DFT results

## Mo2S3Se [Pm], neutral Se vacancy, 36-atom cell, from the pure elements
r2SCAN+D3(BJ)-ATM results
formation energy: 2.71 eV